CsRbPdSe2 [C2/m], C2/m order with 43% unlike pairs / DFT (PBEsol) / energy relative to the C2/m ordering with 71% unlike pairs: -2.315 meV atom⁻¹